We ran r²SCAN+rVV10 on monoclinic SnGaS3 [P21] and found that its real part ε1 of the complex permittivity for 633 nm light is 9.2 and its ε″(633 nm) is 0.50.
When orthorhombic NiZrSb [Pnma] is calculated with r²SCAN, the real part ε1 of the complex permittivity for 633 nm light is 6.0 and the ε″(633 nm) is 19.
When tetragonal ZnRhW [P4/nmm] is calculated with r²SCAN, the real part ε1 of the complex permittivity for 633 nm light is 1.6 and the ε″(633 nm) is 40.
When cubic Rh5PdTe8 [F-43m] is calculated with r²SCAN, the real part ε1 of the complex permittivity for 633 nm light is 5.2 and the ε″(633 nm) is 17.
We ran r²SCAN+rVV10 on monoclinic NbHfSe4 [C2/m] and found that its real part ε1 of the complex permittivity for 633 nm light is 2.2 and its ε″(633 nm) is 7.9.
We ran r²SCAN on LaScZn17 [R3m] and found that its real part ε1 of the complex permittivity for 633 nm light is 1.1 and its ε″(633 nm) is 34.
When rhombohedral Sn2Au15Sr2 [R-3m] is calculated with r²SCAN, the real part ε1 of the complex permittivity for 633 nm light is -9.4 and the ε″(633 nm) is 13.
When orthorhombic InAu3Y [Pmmn] is calculated with r²SCAN, the real part ε1 of the complex permittivity for 633 nm light is -10 and the ε″(633 nm) is 14.
When orthorhombic Rh3Ru3V2 [Pmmm] is calculated with r²SCAN, the real part ε1 of the complex permittivity for 633 nm light is -6.5 and the ε″(633 nm) is 57.
When Na2TlIn6 [R-3m] is calculated with r²SCAN, the real part ε1 of the complex permittivity for 633 nm light is -26 and the ε″(633 nm) is 20.
We ran r²SCAN+rVV10 on trigonal TaZrTe4 [P-3m1] and found that its real part ε1 of the complex permittivity for 633 nm light is 1.3 and its ε″(633 nm) is 6.8.
When orthorhombic Ga5Ca2Ge [Cmcm] is calculated with r²SCAN, the real part ε1 of the complex permittivity for 633 nm light is 3.5 and the ε″(633 nm) is 30.
We ran r²SCAN on triclinic Ca2C2I [P-1] and found that its real part ε1 of the complex permittivity for 633 nm light is 2.4 and its ε″(633 nm) is 1.2.
We ran r²SCAN on orthorhombic Ga3Cu2Zr [Cmmm] and found that its real part ε1 of the complex permittivity for 633 nm light is 5.6 and its ε″(633 nm) is 19.
We ran r²SCAN on hexagonal Zn4Ag3 [P63/m] and found that its real part ε1 of the complex permittivity for 633 nm light is -17 and its ε″(633 nm) is 7.8.
We ran r²SCAN on tetragonal PdRhCa2N [P4/mmm] and found that its real part ε1 of the complex permittivity for 633 nm light is -8.5 and its ε″(633 nm) is 13.